{"compound": "β-Si3N4", "system": "Ga incorporated on the Si sublattice, charge 0, spin 1/2, about Cs symmetry, nucleus: N with 2 Si at 1.77 Å and 1 Ga at 1.95 Å, with the most spin", "method": "r2SCAN on HSE06 geometries", "remark": "in a test radical the isotropic part was over 25% off the all-electron value", "isotropic part of the nitrogen-14 hyperfine tensor [MHz]": 43.0, "b(¹⁴N) in A∥ = a + 2b [MHz]": 31.9}